Relaxed structures from a DFT study of interstitial H near the interface of h-BN on monolayer WSe2

They can include metastable forms and reference structures, such as a clean host or a free molecule. Learned potentials proposed many of the starting structures, and made any amorphous part.

A periodic cell (B168HN168Se64W32, charge +1), relaxed in HSE06+D3(BJ):
433
Lattice="13.1978 11.4296 0 -13.1978 11.4296 0 0 0 16.7688" pbc="T T T"
Se -3.25 3.086 1.594
Se 0.047 3.084 1.593
Se 3.345 3.078 1.593
Se -4.899 5.942 1.595
Se -1.604 5.944 1.593
Se 1.696 5.937 1.59
Se 4.995 5.935 1.584
Se -9.85 8.8 1.596
Se -6.551 8.798 1.597
Se -3.254 8.8 1.595
Se 0.043 8.798 1.593
Se 3.339 8.801 1.585
Se 6.649 8.798 1.567
Se 9.954 8.801 1.586
Se -11.499 11.657 1.594
Se -8.199 11.652 1.595
Se -4.901 11.656 1.595
Se -1.601 11.654 1.595
Se 1.693 11.66 1.59
Se 4.995 11.661 1.585
Se 8.302 11.665 1.586
Se 11.603 11.656 1.592
Se -6.552 14.508 1.591
Se -3.25 14.508 1.594
Se 0.047 14.514 1.594
Se 3.345 14.516 1.593
Se 6.646 14.52 1.591
Se -4.896 17.361 1.586
Se -1.598 17.37 1.591
Se 1.701 17.37 1.594
Se 4.997 17.375 1.594
Se 0.052 20.227 1.594
W -1.602 2.13 3.241
W 1.695 2.131 3.242
W -3.251 4.989 3.243
W 0.047 4.989 3.241
W 3.347 4.987 3.236
W -8.202 7.847 3.244
W -4.901 7.846 3.244
W -1.604 7.847 3.243
W 1.697 7.844 3.236
W 4.996 7.846 3.221
W 8.299 7.844 3.223
W -9.851 10.704 3.244
W -6.55 10.703 3.244
W -3.251 10.704 3.244
W 0.049 10.703 3.241
W 3.347 10.705 3.233
W 6.649 10.704 3.223
W 9.948 10.705 3.235
W -8.201 13.559 3.241
W -4.902 13.561 3.242
W -1.6 13.559 3.243
W 1.697 13.561 3.24
W 4.998 13.562 3.237
W 8.295 13.564 3.237
W -6.551 16.418 3.234
W -3.249 16.416 3.238
W 0.05 16.419 3.242
W 3.349 16.419 3.243
W 6.647 16.421 3.242
W -1.601 19.275 3.238
W 1.699 19.274 3.243
W 0.05 22.132 3.242
Se -3.254 3.082 4.888
Se 0.046 3.085 4.89
Se 3.346 3.085 4.887
Se -4.899 5.94 4.892
Se -1.602 5.943 4.891
Se 1.701 5.94 4.886
Se 4.997 5.948 4.878
Se -9.851 8.8 4.893
Se -6.551 8.798 4.892
Se -3.252 8.8 4.893
Se 0.05 8.796 4.888
Se 3.351 8.798 4.878
Se 6.646 8.797 4.866
Se 9.941 8.798 4.88
Se -11.501 11.658 4.892
Se -8.199 11.656 4.892
Se -4.901 11.658 4.893
Se -1.598 11.654 4.891
Se 1.701 11.656 4.887
Se 5.003 11.651 4.878
Se 8.292 11.655 4.879
Se 11.596 11.653 4.888
Se -6.552 14.517 4.888
Se -3.252 14.513 4.889
Se 0.049 14.514 4.891
Se 3.349 14.511 4.887
Se 6.646 14.513 4.888
Se -4.9 17.374 4.879
Se -1.603 17.372 4.888
Se 1.701 17.369 4.892
Se 4.997 17.373 4.892
Se 0.046 20.226 4.889
B 0.174 1.252 8.278
N 1.588 1.524 8.28
B -2.183 2.068 8.294
N -0.769 2.339 8.286
B 2.06 2.885 8.291
N -3.125 3.157 8.313
N 3.474 3.157 8.313
B -0.297 3.7 8.281
N 1.117 3.973 8.279
B -2.654 4.517 8.293
B 3.945 4.516 8.287
N -1.24 4.788 8.284
N 5.359 4.788 8.277
B -5.011 5.334 8.28
B 1.587 5.334 8.275
N -3.596 5.605 8.28
N 3.003 5.605 8.273
B -0.769 6.15 8.281
B 5.83 6.149 8.269
N -5.954 6.422 8.287
N 0.644 6.422 8.283
N 7.243 6.422 8.275
B -3.126 6.966 8.28
B 3.473 6.966 8.269
N -8.31 7.239 8.282
N -1.712 7.239 8.28
N 4.887 7.239 8.268
B -5.483 7.783 8.299
B 1.115 7.783 8.292
B 7.716 7.782 8.282
N -4.069 8.054 8.289
N 2.53 8.054 8.278
N 9.129 8.054 8.276
B -7.838 8.6 8.294
B -1.24 8.6 8.292
B 5.359 8.599 8.276
N -6.425 8.871 8.317
N 0.174 8.871 8.313
N 6.773 8.871 8.302
B -10.195 9.415 8.284
B -3.597 9.415 8.284
B 3.001 9.415 8.272
B 9.602 9.415 8.271
N -8.781 9.688 8.282
N -2.182 9.688 8.282
N 4.417 9.688 8.268
N 11.016 9.688 8.274
B -5.953 10.231 8.296
B 0.645 10.231 8.291
B 7.245 10.232 8.278
N -11.138 10.503 8.286
N -4.539 10.503 8.287
N 2.06 10.503 8.279
N 8.659 10.503 8.274
B -8.31 11.048 8.281
B -1.712 11.048 8.281
B 4.887 11.049 8.266
B 11.487 11.049 8.274
N -6.896 11.32 8.281
N -0.297 11.32 8.28
N 6.302 11.32 8.268
N 12.901 11.32 8.278
B -10.667 11.865 8.282
B -4.068 11.864 8.284
B 2.53 11.865 8.275
B 9.13 11.865 8.272
N -9.254 12.137 8.287
N -2.655 12.137 8.288
N 3.944 12.137 8.278
N 10.543 12.137 8.281
B -6.425 12.681 8.279
B 0.174 12.681 8.279
B 6.773 12.682 8.269
N -5.011 12.954 8.281
N 1.588 12.954 8.278
N 8.187 12.954 8.272
B -8.782 13.497 8.296
B -2.183 13.497 8.298
B 4.415 13.498 8.291
N -7.368 13.769 8.285
N -0.769 13.769 8.288
N 5.83 13.769 8.281
B -4.539 14.314 8.291
B 2.06 14.314 8.291
B 8.659 14.315 8.288
N -3.125 14.586 8.315
N 3.474 14.586 8.313
B -6.896 15.129 8.276
B -0.297 15.129 8.283
B 6.302 15.13 8.279
N -5.481 15.403 8.276
N 1.117 15.403 8.281
N 7.716 15.403 8.278
B -2.653 15.945 8.291
B 3.945 15.946 8.294
N -1.239 16.218 8.284
N 5.359 16.218 8.285
B -5.01 16.763 8.271
B 1.588 16.763 8.281
N -3.596 17.035 8.274
N 3.003 17.035 8.281
B -0.768 17.579 8.28
B 5.83 17.58 8.283
N 0.645 17.852 8.287
B -3.125 18.395 8.271
B 3.474 18.396 8.281
N -1.711 18.669 8.276
B 1.116 19.212 8.298
N 2.53 19.484 8.289
B -1.239 20.029 8.288
N 0.174 20.301 8.314
B 0.646 21.661 8.293
B 6.77 8.872 11.526
N 0.171 1.252 11.625
B 1.586 1.524 11.624
N -2.185 2.068 11.625
B -0.77 2.341 11.624
N 2.057 2.885 11.625
B -3.128 3.158 11.623
B 3.47 3.155 11.622
N -0.3 3.701 11.625
B 1.114 3.973 11.623
N -2.657 4.517 11.625
N 3.942 4.518 11.621
B -1.243 4.79 11.624
B 5.355 4.786 11.614
N -5.014 5.334 11.625
N 1.586 5.334 11.624
B -3.599 5.607 11.624
B 2.998 5.604 11.617
N -0.771 6.151 11.625
N 5.827 6.151 11.604
B -5.956 6.423 11.624
B 0.642 6.422 11.622
B 7.241 6.417 11.592
N -3.128 6.967 11.625
N 3.471 6.967 11.613
B -8.313 7.24 11.625
B -1.714 7.239 11.624
B 4.881 7.235 11.592
N -5.485 7.783 11.625
N 1.115 7.784 11.623
N 7.712 7.785 11.584
B -4.071 8.056 11.624
B 2.526 8.056 11.613
B 9.132 8.056 11.592
N -7.842 8.6 11.625
N -1.243 8.6 11.625
N 5.357 8.601 11.584
B -6.428 8.872 11.625
B 0.17 8.873 11.622
N -10.198 9.416 11.626
N -3.599 9.416 11.626
N 2.999 9.417 11.613
N 9.598 9.417 11.604
B -8.784 9.688 11.625
B -2.186 9.689 11.625
B 4.408 9.692 11.591
B 11.016 9.689 11.614
N -5.956 10.232 11.626
N 0.642 10.234 11.624
N 7.241 10.232 11.583
B -11.14 10.505 11.625
B -4.542 10.505 11.625
B 2.054 10.507 11.617
B 8.661 10.508 11.591
N -8.313 11.049 11.626
N -1.714 11.05 11.626
N 4.884 11.05 11.603
N 11.484 11.049 11.622
B -6.899 11.32 11.625
B -0.302 11.322 11.624
B 6.296 11.327 11.591
B 12.9 11.321 11.623
N -10.67 11.865 11.625
N -4.071 11.866 11.627
N 2.527 11.867 11.621
N 9.127 11.865 11.613
B -9.255 12.136 11.624
B -2.658 12.138 11.626
B 3.939 12.142 11.612
B 10.543 12.139 11.618
N -6.428 12.682 11.626
N 0.17 12.683 11.626
N 6.769 12.682 11.613
B -5.014 12.953 11.625
B 1.583 12.956 11.623
B 8.185 12.956 11.613
N -8.784 13.498 11.625
N -2.186 13.499 11.627
N 4.413 13.499 11.621
B -7.371 13.768 11.623
B -0.773 13.772 11.625
B 5.826 13.773 11.617
N -4.543 14.315 11.626
N 2.056 14.316 11.625
N 8.655 14.314 11.623
B -3.129 14.587 11.625
B 3.469 14.589 11.622
N -6.899 15.131 11.622
N -0.301 15.132 11.627
N 6.298 15.131 11.624
B -5.486 15.401 11.619
B 1.113 15.405 11.625
B 7.713 15.404 11.623
N -2.658 15.949 11.625
N 3.942 15.948 11.626
B -1.243 16.22 11.624
B 5.355 16.221 11.624
N -5.014 16.765 11.614
N 1.585 16.765 11.627
B -3.599 17.035 11.614
B 2.999 17.037 11.625
N -0.772 17.581 11.626
N 5.827 17.58 11.626
B 0.643 17.853 11.625
N -3.129 18.398 11.614
N 3.471 18.397 11.626
B -1.712 18.669 11.619
N 1.114 19.214 11.627
B 2.529 19.486 11.625
N -1.243 20.03 11.623
B 0.173 20.302 11.624
N 0.643 21.663 11.626
H 6.762 8.875 13.656
N 6.765 8.873 14.692
N -3.133 3.161 14.939
N 3.466 3.161 14.935
B 7.751 7.734 14.945
N -6.434 8.875 14.934
N 0.164 8.873 14.938
B 7.259 10.295 14.949
N -3.13 14.585 14.94
N 3.469 14.586 14.934
N 0.165 20.302 14.936
B 0.166 1.255 14.97
N 1.579 1.528 14.968
B -2.189 2.077 14.959
N -0.778 2.343 14.964
B 2.05 2.887 14.957
B -0.307 3.704 14.967
N 1.108 3.976 14.97
B -2.662 4.523 14.956
B 3.933 4.516 14.963
N -1.249 4.791 14.964
N 5.353 4.793 14.973
B -5.019 5.341 14.971
B 1.574 5.334 14.976
N -3.605 5.609 14.969
N 2.992 5.606 14.984
B 5.819 6.142 14.985
B -0.781 6.153 14.968
N -5.963 6.427 14.963
N 0.634 6.424 14.968
N 7.24 6.42 14.988
B -3.135 6.971 14.969
B 3.448 6.962 14.996
N -8.319 7.243 14.968
N -1.721 7.242 14.969
N 4.875 7.24 14.995
B -5.492 7.787 14.951
B 1.099 7.783 14.961
N -4.078 8.057 14.962
N 2.518 8.055 14.984
N 9.125 8.051 14.989
B -7.847 8.603 14.956
B -1.251 8.602 14.957
B 5.288 8.589 14.952
B -10.203 9.418 14.966
B -3.606 9.417 14.966
B 2.976 9.415 14.994
B 9.604 9.418 14.986
N -8.79 9.692 14.968
N -2.191 9.69 14.969
N 4.404 9.689 14.994
N 11.005 9.689 14.979
B -5.962 10.234 14.954
B 0.631 10.232 14.961
N -11.147 10.506 14.963
N -4.548 10.505 14.964
N 2.049 10.504 14.979
N 8.653 10.51 14.989
B -1.721 11.049 14.969
B -8.319 11.052 14.969
B 4.874 11.058 14.987
B 11.481 11.054 14.979
N -6.904 11.324 14.969
N -0.305 11.321 14.97
N 6.297 11.326 14.995
N 12.892 11.322 14.971
B -10.676 11.867 14.966
B -4.076 11.864 14.968
B 2.52 11.866 14.974
B 9.13 11.884 14.996
N -9.263 12.141 14.962
N -2.662 12.138 14.963
N 3.939 12.136 14.97
N 10.536 12.142 14.979
B -6.432 12.682 14.971
B 0.167 12.681 14.969
B 6.769 12.702 14.997
N -5.018 12.955 14.972
N 1.583 12.953 14.969
N 8.181 12.961 14.992
B -8.791 13.499 14.951
B -2.188 13.495 14.953
B 4.409 13.503 14.958
N -7.376 13.773 14.964
N -0.775 13.768 14.962
N 5.823 13.774 14.977
B -4.542 14.31 14.966
B 2.054 14.315 14.955
B 8.654 14.326 14.968
B -6.902 15.127 14.977
B -0.3 15.127 14.968
B 6.295 15.139 14.975
N -5.487 15.402 14.986
N 1.113 15.402 14.967
N 7.709 15.408 14.975
B -2.654 15.939 14.967
B 3.939 15.949 14.955
N -1.244 16.217 14.97
N 5.352 16.222 14.966
B -5.007 16.749 14.999
B 1.584 16.763 14.969
N -3.599 17.033 14.994
N 2.997 17.036 14.968
B -0.77 17.576 14.976
B 5.822 17.585 14.967
N 0.639 17.852 14.965
B -3.118 18.384 14.999
B 3.466 18.399 14.969
N -1.715 18.668 14.986
B 1.11 19.213 14.953
N 2.522 19.486 14.962
B -1.242 20.029 14.966
B 0.639 21.663 14.955

A periodic cell (B168HN168Se64W32, net moment 1 μB), relaxed in HSE06+D3(BJ):
433
Lattice="13.1978 11.4296 0 -13.1978 11.4296 0 0 0 16.7688" pbc="T T T"
Se -3.38 3.809 1.592
Se -0.079 3.804 1.592
Se 3.219 3.809 1.592
Se -5.027 6.665 1.591
Se -1.728 6.66 1.592
Se 1.573 6.665 1.591
Se 4.872 6.661 1.593
Se -9.978 9.519 1.592
Se -6.68 9.524 1.591
Se -3.379 9.519 1.591
Se -0.081 9.524 1.591
Se 3.221 9.52 1.592
Se 6.519 9.525 1.59
Se 9.82 9.519 1.594
Se -11.626 12.375 1.593
Se -8.326 12.38 1.591
Se -5.028 12.375 1.592
Se -1.727 12.38 1.591
Se 1.572 12.375 1.592
Se 4.873 12.38 1.593
Se 8.171 12.375 1.594
Se 11.471 12.38 1.593
Se -6.678 15.234 1.592
Se -3.381 15.239 1.591
Se -0.079 15.234 1.592
Se 3.219 15.239 1.592
Se 6.52 15.234 1.593
Se -5.026 18.095 1.593
Se -1.728 18.09 1.593
Se 1.572 18.094 1.592
Se 4.871 18.09 1.593
Se -0.081 20.954 1.593
W -1.73 2.855 3.241
W 1.571 2.853 3.24
W -3.379 5.712 3.24
W -0.077 5.71 3.24
W 3.22 5.712 3.24
W 6.523 5.709 3.24
W -8.328 8.567 3.24
W -5.03 8.57 3.24
W -1.729 8.567 3.239
W 1.569 8.57 3.239
W 4.871 8.568 3.24
W 8.168 8.571 3.24
W -9.975 11.425 3.24
W -6.678 11.427 3.24
W -3.376 11.424 3.239
W -0.079 11.427 3.239
W 3.223 11.425 3.24
W 6.52 11.427 3.24
W 9.822 11.425 3.241
W 13.119 11.427 3.241
W -8.329 14.285 3.24
W -5.028 14.282 3.24
W -1.73 14.284 3.24
W 1.57 14.282 3.24
W 4.869 14.285 3.241
W 8.17 14.282 3.241
W -3.378 17.141 3.24
W -0.077 17.139 3.24
W 3.22 17.142 3.24
W 6.522 17.14 3.24
W -1.728 19.997 3.241
W 1.569 19.999 3.241
Se -3.38 3.81 4.889
Se -0.079 3.805 4.888
Se 3.219 3.809 4.888
Se -5.026 6.665 4.889
Se -1.728 6.661 4.887
Se 1.572 6.665 4.888
Se 4.871 6.661 4.887
Se -9.977 9.519 4.889
Se -6.68 9.524 4.888
Se -3.378 9.519 4.888
Se -0.081 9.524 4.888
Se 3.22 9.519 4.887
Se 6.518 9.525 4.888
Se 9.819 9.519 4.888
Se -11.625 12.376 4.888
Se -8.326 12.38 4.889
Se -5.027 12.375 4.887
Se -1.727 12.379 4.888
Se 1.571 12.375 4.887
Se 4.872 12.38 4.889
Se 8.171 12.375 4.888
Se 11.471 12.38 4.889
Se -6.678 15.234 4.888
Se -3.38 15.238 4.888
Se -0.079 15.234 4.888
Se 3.218 15.239 4.889
Se 6.52 15.235 4.889
Se -5.026 18.095 4.888
Se -1.728 18.089 4.888
Se 1.572 18.094 4.889
Se 4.871 18.09 4.888
Se -0.08 20.954 4.889
B 7.291 10.103 8.248
N 8.705 10.377 8.248
N 6.348 11.193 8.241
B 0.222 1.124 8.281
B -2.136 1.939 8.278
N -0.721 2.212 8.273
B 2.107 2.756 8.298
N -3.078 3.027 8.288
B -0.25 3.573 8.276
N 1.165 3.845 8.283
B -2.607 4.389 8.277
B 3.992 4.388 8.276
N -1.194 4.662 8.278
B -4.964 5.206 8.277
B 1.635 5.206 8.278
N -3.55 5.478 8.271
N 3.049 5.478 8.267
B -0.722 6.022 8.294
B 5.876 6.022 8.28
N -5.907 6.293 8.291
N 0.691 6.294 8.29
B -3.078 6.839 8.286
B 3.521 6.839 8.274
N -1.664 7.111 8.309
N 4.934 7.111 8.292
B -5.435 7.654 8.29
B 1.163 7.654 8.284
B 7.763 7.654 8.263
N -4.021 7.927 8.279
N 2.578 7.927 8.267
B -7.791 8.471 8.3
B -1.193 8.471 8.298
B 5.406 8.471 8.273
N -6.377 8.742 8.299
N 0.222 8.742 8.294
N 6.821 8.742 8.266
B -10.148 9.288 8.279
B -3.55 9.288 8.279
B 3.049 9.288 8.262
B 9.649 9.288 8.251
N -8.734 9.56 8.286
N -2.135 9.56 8.284
N 4.464 9.56 8.259
B -5.907 10.103 8.283
B 0.692 10.103 8.276
N -11.092 10.376 8.28
N -4.493 10.376 8.282
N 2.106 10.376 8.269
B -8.263 10.92 8.282
B -1.665 10.92 8.28
B 4.934 10.921 8.254
B 11.534 10.921 8.265
N -6.849 11.193 8.275
N -0.25 11.193 8.271
B -10.621 11.737 8.295
B -4.022 11.737 8.296
B 2.577 11.737 8.283
B 9.176 11.738 8.27
N -9.207 12.008 8.293
N -2.608 12.008 8.293
N 3.991 12.008 8.273
N 10.59 12.008 8.274
B -6.377 12.554 8.286
B 0.221 12.554 8.284
B 6.82 12.554 8.26
N -11.563 12.826 8.309
N -4.964 12.826 8.309
N 1.635 12.826 8.304
N 8.234 12.826 8.287
B -8.735 13.369 8.289
B -2.136 13.369 8.289
B 4.463 13.369 8.273
N -7.32 13.642 8.277
N -0.721 13.642 8.278
N 5.877 13.642 8.259
B -4.492 14.186 8.296
B 2.107 14.186 8.294
B 8.706 14.186 8.285
N -9.677 14.457 8.296
N -3.078 14.457 8.295
N 3.521 14.457 8.29
B -6.849 15.002 8.273
B -0.25 15.003 8.277
B 6.349 15.003 8.267
N -5.434 15.274 8.278
N 1.165 15.275 8.283
N 7.763 15.275 8.274
B -2.607 15.818 8.277
B 3.992 15.818 8.277
N -7.793 16.091 8.272
N -1.194 16.091 8.278
N 5.405 16.091 8.275
B -4.964 16.635 8.269
B 1.635 16.635 8.28
N -3.55 16.908 8.262
N 3.049 16.908 8.273
B -0.722 17.452 8.291
B 5.877 17.452 8.293
N -5.908 17.723 8.274
N 0.691 17.723 8.291
B -3.078 18.268 8.271
B 3.521 18.268 8.287
N -1.664 18.541 8.3
N 4.935 18.541 8.31
B 1.164 19.084 8.288
N -4.021 19.356 8.254
N 2.578 19.357 8.279
B -1.192 19.901 8.288
N 0.222 20.172 8.293
N -2.135 20.989 8.265
B 0.692 21.533 8.277
N -0.25 22.622 8.266
B 6.819 8.739 11.511
N 7.293 10.107 11.466
B 8.714 10.38 11.512
B 6.346 11.2 11.512
N 0.223 1.126 11.624
N -2.134 1.942 11.613
B -0.719 2.215 11.623
N 2.108 2.759 11.627
B -3.076 3.031 11.613
N -0.248 3.575 11.627
B 1.166 3.847 11.627
N -2.605 4.391 11.623
N 3.994 4.392 11.623
B -1.191 4.664 11.626
N -4.962 5.207 11.623
N 1.637 5.208 11.626
B -3.548 5.48 11.624
B 3.051 5.48 11.621
N -0.72 6.024 11.626
N 5.879 6.024 11.601
B -5.905 6.296 11.626
B 0.695 6.297 11.625
N -3.076 6.84 11.626
N 3.523 6.841 11.611
B -1.662 7.113 11.626
B 4.936 7.112 11.59
N -5.433 7.657 11.626
N 1.166 7.657 11.622
N 7.764 7.657 11.553
B -4.019 7.929 11.626
B 2.58 7.929 11.612
N -7.79 8.474 11.627
N -1.191 8.474 11.625
N 5.408 8.473 11.553
B -6.376 8.746 11.627
B 0.223 8.746 11.623
N -10.147 9.29 11.628
N -3.548 9.29 11.626
N 3.052 9.29 11.601
N 9.65 9.291 11.553
B -8.733 9.562 11.627
B -2.134 9.562 11.626
B 4.464 9.562 11.567
N -5.904 10.106 11.626
N 0.695 10.107 11.622
B -11.089 10.379 11.627
B -4.49 10.378 11.626
B 2.109 10.379 11.612
N -8.261 10.923 11.627
N -1.662 10.923 11.626
N 4.936 10.924 11.553
N 11.535 10.923 11.602
B -6.847 11.195 11.627
B -0.248 11.195 11.625
N -10.618 11.739 11.627
N -4.019 11.739 11.626
N 2.58 11.74 11.612
N 9.179 11.739 11.554
B -9.204 12.011 11.627
B -2.605 12.012 11.626
B 3.993 12.013 11.591
B 10.594 12.012 11.591
N -6.376 12.556 11.626
N 0.223 12.556 11.626
N 6.821 12.556 11.553
B -11.56 12.828 11.627
B -4.962 12.828 11.626
B 1.637 12.828 11.622
B 8.236 12.828 11.568
N -8.733 13.372 11.627
N -2.134 13.372 11.627
N 4.465 13.372 11.602
B -7.319 13.644 11.626
B -0.72 13.645 11.627
B 5.878 13.645 11.591
N -4.491 14.189 11.625
N 2.108 14.189 11.624
N 8.707 14.188 11.602
B -9.675 14.46 11.626
B -3.077 14.461 11.625
B 3.522 14.461 11.618
N -6.847 15.005 11.623
N -0.249 15.005 11.627
N 6.35 15.005 11.613
B -5.433 15.277 11.621
B 1.165 15.278 11.627
B 7.764 15.277 11.613
N -2.606 15.822 11.623
N 3.994 15.822 11.624
B -7.79 16.093 11.617
B -1.191 16.094 11.625
B 5.408 16.094 11.623
N -4.962 16.638 11.612
N 1.637 16.638 11.627
B -3.548 16.91 11.613
B 3.051 16.91 11.627
N -0.72 17.455 11.623
N 5.879 17.454 11.627
B -5.905 17.725 11.59
B 0.694 17.727 11.627
N -3.077 18.271 11.602
N 3.522 18.271 11.628
B -1.663 18.543 11.614
B 4.936 18.543 11.628
N 1.166 19.087 11.627
B -4.019 19.359 11.568
B 2.58 19.359 11.628
N -1.191 19.904 11.613
B 0.223 20.176 11.623
B -2.132 20.992 11.591
N 0.694 21.536 11.624
B -0.248 22.625 11.619
H 7.292 10.126 13.492
N -1.66 7.118 14.937
B -7.787 8.478 14.95
B -1.189 8.478 14.948
N 0.225 8.749 14.949
B 7.295 10.112 14.869
N -11.557 12.833 14.941
N -4.96 12.831 14.939
N 1.636 12.835 14.944
N -1.66 18.548 14.947
N 4.939 18.549 14.939
B 0.227 1.131 14.969
B -2.129 1.948 14.975
N -0.715 2.22 14.976
B 2.111 2.763 14.95
N -3.074 3.034 14.957
B -0.245 3.58 14.971
N 1.169 3.851 14.964
B -2.603 4.395 14.967
B 3.995 4.394 14.972
N -1.189 4.668 14.967
B -4.96 5.212 14.969
B 1.638 5.212 14.968
N -3.546 5.485 14.974
N 3.052 5.483 14.979
B -0.718 6.029 14.951
B 5.879 6.026 14.981
N -5.903 6.3 14.957
N 0.695 6.3 14.955
B -3.074 6.845 14.961
B 3.523 6.843 14.976
N 4.935 7.113 14.972
B -5.431 7.661 14.959
B 1.167 7.661 14.959
B 7.764 7.654 15.014
N -4.017 7.933 14.969
N 2.581 7.934 14.976
B 5.408 8.472 15.001
N -6.373 8.749 14.951
N 6.818 8.73 15.034
B -10.143 9.295 14.971
B -3.545 9.294 14.969
B 3.054 9.295 14.982
B 9.659 9.296 15.026
N -8.729 9.566 14.965
N -2.131 9.566 14.963
N 4.468 9.567 14.993
B -5.902 10.11 14.967
B 0.696 10.11 14.967
N -11.086 10.383 14.97
N -4.489 10.382 14.968
N 2.109 10.383 14.975
B -8.259 10.927 14.968
B -1.661 10.927 14.966
B 4.934 10.933 15.025
B 11.541 10.928 14.999
N -6.845 11.199 14.975
N -0.247 11.2 14.975
B -10.616 11.744 14.955
B -4.018 11.743 14.953
B 2.578 11.746 14.97
B 9.186 11.745 15.007
N -9.202 12.014 14.956
N -2.604 12.015 14.955
N 3.989 12.019 14.996
N 10.6 12.018 14.993
B -6.373 12.559 14.963
B 0.224 12.561 14.963
B 6.82 12.566 15.02
N 8.237 12.832 14.968
B -8.73 13.375 14.96
B -2.132 13.376 14.958
B 4.464 13.379 14.992
N -7.316 13.647 14.971
N -0.719 13.649 14.968
N 5.878 13.655 15.012
B -4.488 14.191 14.951
B 2.109 14.194 14.955
B 8.709 14.192 14.962
N -9.673 14.463 14.952
N -3.074 14.464 14.951
N 3.523 14.467 14.963
B -6.845 15.007 14.976
B -0.247 15.01 14.969
B 6.351 15.013 14.989
N -5.43 15.278 14.971
N 1.167 15.283 14.965
N 7.767 15.282 14.973
B -2.604 15.825 14.968
B 3.995 15.827 14.974
N -7.789 16.095 14.978
N -1.19 16.098 14.967
N 5.408 16.101 14.976
B -4.96 16.639 14.984
B 1.638 16.643 14.968
N -3.546 16.914 14.983
N 3.052 16.916 14.976
B -0.719 17.459 14.954
B 5.88 17.46 14.955
N -5.904 17.723 14.993
N 0.695 17.731 14.956
B -3.075 18.276 14.976
B 3.525 18.276 14.963
B 1.169 19.091 14.961
N -4.017 19.364 15.002
N 2.583 19.364 14.97
B -1.185 19.907 14.968
N 0.228 20.179 14.958
N -2.124 20.996 15.005
B 0.698 21.54 14.974
N -0.243 22.63 14.988
N 8.728 10.387 15.052
N 6.339 11.215 15.064
